Rh$_2$AuAl (P4/mmm) | DFT (PBEsol) (remark: without LO-TO splitting) | highest phonon wavenumber at q = 0 (without LO–TO splitting): 253 cm-1